DFT results

Within DFT (PBEsol), Ba4Ga2O (P21/m) is found to have a D(E) averaged from about 0.4 eV below to about 0.4 eV above EF of 0.776 states/eV per atom.
Within r2SCAN+rVV10, CrMn3Te8 (R-3m) is found to have a D(E) averaged from about 0.4 eV below to about 0.4 eV above EF of 0.372 states/eV per atom, a spin polarization around the Fermi energy of 51.43 % and a highest spin moment of any atom of 3.603 Bohr magnetons.
In4GeS3 (Pmmn) was studied in DFT (PBEsol), where its D(E) averaged from about 0.4 eV below to about 0.4 eV above EF equals 0.228 states/eV per atom.
GaB4P5 (R3m) was studied in GFN1-xTB (tight binding), where its D(E) averaged from about 0.4 eV below to about 0.4 eV above EF equals 0.018 states/eV per atom.